{"formula": "ZrVN2", "sg": "R-3m", "xc": "vdW-DF-cx", "density of electronic states g(E) within roughly 0.2 eV on either side of the Fermi level [states/eV per atom]": 0.503, "mean Fermi velocity ⟨v_F⟩ [10⁵ m/s]": 4.274}
{"formula": "titanium gallium phosphide (TiGaP)", "sg": "No. 189", "xc": "DFT (PBE)", "density of electronic states g(E) within roughly 0.2 eV on either side of the Fermi level [states/eV per atom]": 0.675}
{"formula": "ZnSn3 intermetallic", "sg": "No. 194", "xc": "RPBE", "remark": "doubtful: the k-mesh, or the interpolation on it, may be too coarse", "density of electronic states g(E) within roughly 0.2 eV on either side of the Fermi level [states/eV per atom]": 0.455}
{"formula": "B1 Ge2 V1", "sg": "No. 160", "xc": "DFT (PBE)", "density of electronic states g(E) within roughly 0.2 eV on either side of the Fermi level [states/eV per atom]": 0.423, "mean Fermi velocity ⟨v_F⟩ [10⁵ m/s]": 5.158}
{"formula": "face-centered cubic silver", "xc": "DFT (PBE)", "density of electronic states g(E) within roughly 0.2 eV on either side of the Fermi level [states/eV per atom]": 0.275, "mean Fermi velocity ⟨v_F⟩ [10⁵ m/s]": 13.95, "modulus of rigidity (Hill average) [GPa]": 27.49, "E_Hill [GPa]": 74.91, "elastic stiffness constant C11 [GPa]": 110.4, "elastic stiffness constant C12 [GPa]": 80.77, "experiment": "shear modulus = 27 GPa (isotropic), Young's modulus = 76 GPa (fcc, 293 K), C11 = 124 GPa (A1, single crystal, 298 K, adiabatic), C12 = 93.4 GPa (A1, single crystal, 298 K, adiabatic)"}
{"formula": "MoNbS4", "sg": "P-6m2", "case": "+1.2% biaxial strain in the (0001) plane", "xc": "PBE+D3(BJ)", "density of electronic states g(E) within roughly 0.2 eV on either side of the Fermi level [states/eV per atom]": 0.444, "ΔE vs. the undeformed cell [meV atom⁻¹]": 4.079, "mean in-plane normal stress in the tension-positive convention [GPa]": 2.982}
{"formula": "RuAgCu intermetallic", "sg": "No. 44", "case": "at 3 GPa", "xc": "DFT (LDA)", "density of electronic states g(E) within roughly 0.2 eV on either side of the Fermi level [states/eV per atom]": 1.138, "mean Fermi velocity ⟨v_F⟩ [10⁵ m/s]": 3.354}
{"formula": "silicon-II", "case": "uniaxial [110] strain of +4.5%, laterally clamped", "xc": "GFN1-xTB (tight binding)", "density of electronic states g(E) within roughly 0.2 eV on either side of the Fermi level [states/eV per atom]": 0.555, "mean Fermi velocity ⟨v_F⟩ [10⁵ m/s]": 8.033, "ΔE vs. the undeformed cell [meV atom⁻¹]": 23.18, "stress along the uniaxial loading direction (positive for tension) [GPa]": 9.360}